Computed values

Crystal	Space group	Functional	Remark	Highest optical phonon frequency at Γ [1/cm]
CaNiCu4	#187	DFT (PBEsol)	without LO-TO splitting	284
SrCa2NSb	#123	GAM	without LO-TO splitting	290